Task: estimate the r2SCAN result for TiPd₄Zn₂In (P4/mmm).
Answer: average volume per atom 15.2 Å³/atom

Q: What does r2SCAN give for CsBe₂P₃O₁₀ (C2/c)?
A: The average volume per atom is 13.8 Å³/atom.